First-principles data

With TASK, we obtain for O_i near the Al2O3/GaAs(001) interface with Ga termination (0.5 Å into the GaAs from interface 2, the lower cation-terminated (001) face of GaAs against Al2O3, bonded to 1 As + 1 Ga at charge 0, bonded to 1 Al + 2 Ga at charge -2) (remark: one site in one model; one charge is only metastable; its depth differs with its charge; the same calculation in HSE06 missed its lab check) a defect transition level (0/-1) above EV of GaAs of 1.87 eV.